Computed values

Rb2LiNiF6 (Fm-3m), alternating spin-up and spin-down (001) planes by PBEsol+SOC -> highest atom-resolved orbital moment m_L in absolute value 0.106 μ_B